| Compound | Case | Method | Remark | Energy barrier measured from the isolated adsorbed reactants [eV] |
|---|---|---|---|---|
| Langmuir–Hinshelwood step Al(CH3)3Cl* + Rh(CO)2* → Al(CH3)2Cl* + Rh(CH3)(CO)2* on Rh(100) | - | RPBE//rev-vdW-DF2 | the path may rise further; a lower minimum lies just before the saddle; only an estimate, as no saddle converged; further bonds break past the saddle | 0.76 |
| reaction Ru(EtCp)2* + O* → Ru(cyclo[C(CH2CH3)CCHCHCH])(EtCp)* + OH* on Ru(10-15) precovered with 5.9 O per nm² | A = 1.69 nm² | r2SCAN+rVV10//rev-vdW-DF2 | the same calculation in rev-vdW-DF2 missed its lab check on clean surfaces' barriers; the layer rearranges into a higher form than its reference, and a lower one may exist; an adsorbate's ring lies on the surface, and has nearly left its metal; an adsorbed state may be short-lived; the search may have missed a lower arrangement of the layer | 1.48 |
| reaction Ir(MeCp)(cod)* + O* → Ir(cod)* + cyclo[C(CH3)CH(O)CHCHCH]* on Ir(100) | cod: 1,5-cyclooctadiene | optB88-vdW//rev-vdW-DF2 | the same calculation in rev-vdW-DF2 missed its lab check; the path may rise further; only an estimate, as no saddle converged; the top lies below the separated reactants or products | -0.05 |
| reaction MoH2Cp2* + O* → MoH2(cyclo[CCHCHCHCH])(Cp)* + OH* on Mo(110) precovered with 6.8 O per nm² | A = 1.75 nm² | RPBE//rev-vdW-DF2 | an adsorbate's ring lies on the surface, and has nearly left its metal | 1.60 |
| the reaction Hf(N(CH3)2)3(Cp)* + H* → Hf(N(CH3)2)2(Cp)* + HN(CH3)2* on Hf/N-terminated HfN(100) | - | optB88-vdW//rev-vdW-DF2 | the same calculation in rev-vdW-DF2 missed its lab check; a lower path, on which other bonds change too, may exist; only an estimate, as no saddle converged | 2.92 |
| reaction Ru(acac)3* + H* → Ru(acac)2* + Hacac* on Al/Ru-terminated RuAl(110) | Hacac: acetylacetone (enol), acac: acetylacetonate | RPBE//rev-vdW-DF2 | the path may rise further; the barrier may be far too high, as the path may not begin at the reactant's lowest pose; only an estimate, as no saddle converged | 2.21 |
| HI_ads + O_ads -> OH_ads + I_ads on Ti5Si3(0001) (mixed Si/Ti-terminated) | - | r2SCAN+rVV10//rev-vdW-DF2 | the same calculation in rev-vdW-DF2 missed its lab check; run without spin, with rev-vdW-DF2's change with spin added; the program warned about an electronic state; an adsorbed atom has sunk below the surface; the barrier may be far too high, as the path may not begin at the reactant's lowest pose | 0.69 |
| reaction Cu(hfac)(vtms)* + H* → Cu(vtms)* + Hhfac* on Cu(111) | Hhfac: hexafluoroacetylacetone (enol), hfac: hexafluoroacetylacetonate, vtms: vinyltrimethylsilane, SiC5H12 | r2SCAN+rVV10//rev-vdW-DF2 | the same calculation in rev-vdW-DF2 missed its lab check; the saddle is only one stage's, and another may be higher; DFT didn't follow the whole path | 1.07 |